Calculated properties

Compound; Space group; Theory; Result; expt.
Os1 Re3 Zr2; P6_3/mmc; DFT (PBE); "density 14.83 g/cc; energy relative to competing phases -17 meV/atom; cohesion energy 7.78 eV per atom; electronic density of states at the Fermi level N(EF) 0.89 per eV per atom"; -
Cl2 Cu2 Hg1 S1; C2/m; r2SCAN+rVV10; "density 5.70 g/cc; energy relative to competing phases 35 meV/atom; cohesion energy 2.98 eV per atom"; -
Ir7 Os4 Ta5; P-42m; DFT (PBE); "density 20.34 g/cc; energy relative to competing phases 49 meV/atom; cohesion energy 8.30 eV per atom; electronic density of states at the Fermi level N(EF) 0.71 per eV per atom"; -
ScTaN2; P63/mmc; DFT (PBE); "density 9.72 g/cc; energy relative to competing phases -103 meV/atom; cohesion energy 7.34 eV per atom; electronic density of states at the Fermi level N(EF) 0.01 per eV per atom"; -
S2O3Br3; C2; r2SCAN+D4; "density 2.98 g/cc; energy relative to competing phases 139 meV/atom"; -
Pd6Si2P; P-62m; r2SCAN meta-GGA; "density 9.48 g/cc; energy relative to competing phases 16 meV/atom; cohesion energy 4.76 eV per atom; electronic density of states at the Fermi level N(EF) 0.16 per eV per atom"; -
Be1 C6 Fr2 N6 Os1; Fm-3m; r2SCAN+rVV10; "density 5.04 g/cc; energy relative to competing phases 8 meV/atom"; -
Li2 O2 Pt1; C2/m; r2SCAN meta-GGA; "density 7.58 g/cc; energy relative to competing phases 103 meV/atom; cohesion energy 4.30 eV per atom"; -
Ag3 Sb1; Fm-3m; r2SCAN meta-GGA; "density 9.36 g/cc; cohesion energy 2.67 eV per atom; electronic density of states at the Fermi level N(EF) 0.234 per eV per atom"; Ag3 Sb1 (dyscrasite): density = 9.74 g/cm³ (given as specific gravity)
VOF2·H2O; Cm; r2SCAN+rVV10; "density 2.70 g/cc; energy relative to competing phases 41 meV/atom; cohesion energy 4.60 eV per atom"; -
calcite LuBO3; -; r2SCAN+rVV10; "density 6.96 g/cc; energy relative to competing phases 21 meV/atom; cohesion energy 7.25 eV per atom"; LuBO3 (phase not stated): density = 6.9 g/cm³
RaNd2FeO5; I4/mcm; r2SCAN+U; "density 7.86 g/cc; energy relative to competing phases 16 meV/atom"; -